{"compound": "reaction SeF3(g) → SeF2(g) + F(g)", "method": "CCSD(T)//ωB97X-D3(BJ)", "remark": "not checked against measurements", "bond dissociation energy at 0 K [eV]": 2.59}
{"compound": "gas-phase dissociation CoCl2(SMe2) → CoCl2 + Me2S", "method": "ωB97M-V//ωB97X-D3(BJ)", "remark": "not checked against measurements", "bond dissociation energy at 0 K [eV]": 0.97}
{"compound": "the gas-phase dissociation GaH3(OH2) → GaH2(OH2) + H", "method": "ωB97M-V//ωB97X-D3(BJ)", "remark": "not checked against measurements", "bond dissociation energy at 0 K [eV]": 3.49}
{"compound": "reaction NbOF3(g) → NbF3(g) + O(g)", "method": "ωB97M-V//ωB97X-D3(BJ)", "remark": "not checked against measurements; a ground state's spin is unsure", "bond dissociation energy at 0 K [eV]": 7.59}